Within HSE06 on r2SCAN geometries, a Zn atom (bonded to 4 O; to 5 O without the defect; 2.42 Å from the defect) at an O vacancy (charge +2; the missing O was bonded to 1 In, 2 Ga and 1 Zn; nearest metals Ga at 2.1 Å, In at 2.2 Å, Ga at 2.3 Å, Zn at 2.4 Å and Ga at 3.6 Å) in amorphous InGaZnO4 (cooled at 270 K/ps) (remark: such values missed their lab check; a learned potential made the glass) is found to have a ⁶⁷Zn quadrupolar coupling constant C_Q of 18.5 MHz.